Simulation summary

When SnSiO4 (space group Cmmm) is calculated with PW91+U, the cell volume per atom is 10.2 Å^3/atom.
We ran GGA-PBEsol on InBBi2 (space group R3m) and found that its cell volume per atom is 26.4 Å^3/atom.